{"compound": "V_O with NH added, near the amorphous HfO2/amorphous InGa3Zn2O8 interface", "system": "0.7 angstroms inside the InGa3Zn2O8 (amorphous) from interface 1", "method": "TASK", "remark": "one site in one model; a metastable level in HSE06; the passivant doesn't stay bonded at the defect; includes a wider rearrangement of the stack; the same calculation in HSE06 missed its lab check", "E(+5/+4) − E_V, with E_V of amorphous InGa3Zn2O8 [eV]": 1.67}
{"compound": "zinc-blende SeZn", "system": "V_Se, net magnetization 0 μB (q = +2), 1 μB (q = +1)", "method": "DD-r2SCAN + one-dimensional multiphonon theory with HSE06 coupling", "remark": "one charge is never the lowest (negative U); one vibration describes it poorly; from an extrapolated curve; near or past the s-wave limit, so it only shows fast capture; such values missed their lab check badly, and real capture can be far faster", "σ_n(T = 300 K) for direct multiphonon capture of an electron at a defect of charge +2 [cm²]": 7e-12}
{"compound": "bare, unpassivated (100) TiN", "system": "surface Ti atom (bonded to 5 N, and to C of the adsorbate; 0.2 Å above the adsorbate-free surface's top heavy atom) beside the adsorbed product of the step InMe3 → InMe2* + Me*, surface concentration Γ = 0.86 nm⁻²", "method": "r2SCAN ΔSCF on r2SCAN+rVV10 geometries", "remark": "its lab check passed, but had no case like this; the product may have lower forms", "ΔE_B(Ti 2p3/2) relative to the substrate line [eV]": 0.43, "initial-state Ti 2p3/2 chemical shift referenced to the substrate signal [eV]": 0.36, "relaxation contribution to the Ti 2p3/2 chemical shift with respect to the substrate peak [eV]": 0.07}
{"compound": "Al3As4In", "space_group": "No. 215", "system": "W_Al, chemically ordered alloy", "method": "DD-RSH-CAM", "distance between W and its nearest neighbor As in the 0 charge state [angstrom]": 2.51, "off-center displacement of W (charge state 0) [angstrom]": 0.02, "distance between W and its nearest neighbor As in the -1 charge state [angstrom]": 2.54, "off-center displacement of W (charge state -1) [angstrom]": 0.00}
{"compound": "rhombohedral perovskite AlLaO3", "system": "V_O-N_O, charge state +3, C1 symmetry", "method": "DFT-r2SCAN", "bond length r(N–O) in the defect centre [angstrom]": 1.629, "net spin magnetic moment [Bohr magnetons]": 0}
{"compound": "gaseous SiMe3(CH2tBu)", "system": "name: trimethyl(neopentyl)silane", "method": "G0W0@ωB97X-D3(BJ)//ωB97X-D3(BJ)", "vertical ionization energy from occupied level 7 (counted from the HOMO, degenerate levels as one) [eV]": 13.7, "vertical ionization energy from occupied level 8 (counted from the HOMO, degenerate levels as one) [eV]": 14.1, "vertical ionization energy from occupied level 9 (counted from the HOMO, degenerate levels as one) [eV]": 14.4, "vertical ionization energy from occupied level 10 (counted from the HOMO, degenerate levels as one) [eV]": 14.9, "vertical ionization energy from occupied level 11 (counted from the HOMO, degenerate levels as one) [eV]": 15.4, "vertical ionization energy from occupied level 12 (counted from the HOMO, degenerate levels as one) [eV]": 15.7}
{"compound": "A-type La2O3", "system": "Mn_La, charge -1, spin 5/2, about C3v symmetry, nucleus: La with 7 O at 2.33 to 2.79 Å, 3.42 Å from the atom with the most spin, mean of 3 alike", "method": "r2SCAN on HSE06 geometries", "spin density integrated over the atom's Voronoi cell [electrons]": 0.002}
{"compound": "non-crystalline Ga2O3", "system": "O atom (bonded to 3 Ga; 3.76 Å from the defect) (the lower in coupling of 2 such) at interstitial H (charge -1; as a hydroxyl; nearest metals Ga at 2.3 Å, Ga at 2.3 Å, Ga at 2.4 Å, Ga at 2.5 Å and Ga at 2.9 Å)", "method": "DFT-r2SCAN", "remark": "such values missed their lab check; a learned potential made the glass; metals trap two of the electrons; includes a lasting rearrangement of the glass", "¹⁷O quadrupole coupling constant (C_Q) [MHz]": 4.12, "η_Q": 0.24}
{"compound": "α-cristobalite SiO2(101) with 4.9 single silanols per nm²", "system": "band of the Si-O stretch of OH bonded to Si (mixed with the bend of OH bonded to Si; motion of the slab's own bonds; 5 modes per cell) at the reacting site before the step O-H* + Hf(MeCp)2Me(OMe) → O-Hf(MeCp)2(OMe)* + CH4, 1.6 nm² cell", "method": "rev-vdW-DF2", "avg. bond length (stretching bonds) [angstrom]": 1.644}
{"compound": "bare 2×2-reconstructed Si(111) containing adatoms and rest atoms, following fluorine adsorption to 3.9 × 10¹⁴ cm⁻²", "system": "removal of one surface atom as SiF4(g), periodic surface cell, 1.53 nm² in area", "method": "RPBE//r2SCAN+rVV10", "remark": "not checked against measurements; an upper bound", "ΔE_removal at the most favorable site found, with any ligands drawn from the surface [eV]": 3.15}
{"compound": "amorphous InGaZnO4 surface bearing 6.9 OH groups per nm²", "system": "reaction O-SiH2I* + H2O → O-SiH2(OH)* + HI (co-reactant's ligand exchange; following O-H* + SiH2I2 → O-SiH2I* + HI; the grafted Si is bonded to one O of the surface), slab model with a 1.16 nm² lateral cell", "method": "transition-state theory on RPBE//r2SCAN+rVV10", "remark": "r2SCAN+rVV10 missed its lab check on barriers; a higher saddle may lie on the way; a lower path may exist; one patch of a glass that a learned potential made; this method's largest rise lies between other states", "log10[k(100 °C)/s⁻¹], starting from an intermediate": 6.0, "log10[k(200 °C)/s⁻¹], starting from an intermediate": 7.5, "log10[k(300 °C)/s⁻¹], starting from an intermediate": 8.6}
{"compound": "surface reaction SiI2CH3(ads) → SiICH3(ads) + I(ads) on C49-TiSi2(021) with Si termination (lattice parameters a < c < b)", "method": "RPBE//rev-vdW-DF2", "remark": "the surface itself rearranges", "intrinsic activation energy of the surface step, from the adsorbed reactant [eV]": 0.54}
{"compound": "H2* + Cl* → HCl* + H* at the (100) facet of CoSi terminated by both Co and Si, with 8.5 Cl per nm² already preadsorbed", "system": "slab area 1.17 × 10⁻¹⁴ cm² per cell", "method": "harmonic transition-state theory on rev-vdW-DF2", "remark": "this method missed its lab check on clean surfaces' barriers; the surface itself rearranges; the layer rearranges into a higher form than its reference, and a lower one may exist; the barrier may be too high, as the path starts above the reactants' lowest state", "log₁₀(k_1/s⁻¹), forward step, per site with θ = 1 for each adsorbed reactant, T = 200 °C": 4.9, "log₁₀(k_1/s⁻¹), forward step, per site with θ = 1 for each adsorbed reactant, T = 300 °C": 6.3, "log₁₀(k_1/s⁻¹), forward step, per site with θ = 1 for each adsorbed reactant, T = 400 °C": 7.2}
{"compound": "amorphous HfO2 with 6.7 OH per nm², then modified (added HCl: 0.8 per nm²)", "system": "recoil ejection of Cl from the surface, Cl atom 1.27 Å below the topmost atom, with 1 Cl-Hf bond to the surface, 6.928 eV recoil along the outward surface normal, 1.19 nm² cell, 0 K, single trajectory", "method": "r2SCAN molecular dynamics", "remark": "a learned potential made the glass", "kinetic energy of Cl along the surface normal at t = 8.7 fs [eV]": 6.52, "kinetic energy of Cl along the surface normal at t = 17.7 fs [eV]": 5.84, "kinetic energy of Cl along the surface normal at t = 26.7 fs [eV]": 5.25, "kinetic energy of Cl along the surface normal at t = 35.7 fs [eV]": 4.77, "kinetic energy of Cl along the surface normal at t = 46.2 fs [eV]": 4.31, "kinetic energy of Cl along the surface normal at t = 56.7 fs [eV]": 3.91}
{"compound": "gas-phase addition Mo((CH3)3CN)2Cl2 + H2O → Mo((CH3)3CNH)((CH3)3CN)(OH)Cl2", "method": "PBE0-D3(BJ)//ωB97X-D3(BJ)", "remark": "not checked against measurements", "ΔH_r(T = 298 K) [kJ/mol]": -40.7}
{"compound": "In-Ga-Zn oxide (amorphous, 1:3:6 metal atomic ratio)", "system": "O atom (bonded to 1 In, 1 Ga and 1 Zn; 3.04 Å from the defect) at an O vacancy (charge 0; the missing O was bonded to 1 In, 1 Ga and 2 Zn; nearest metals In at 1.6 Å, Ga at 1.9 Å, Zn at 2.1 Å, Zn at 2.1 Å and Zn at 3.5 Å)", "method": "LAK on r2SCAN geometries", "remark": "such values missed their lab check; a learned potential made the glass", "¹⁷O quadrupole coupling constant (C_Q) [MHz]": 3.66}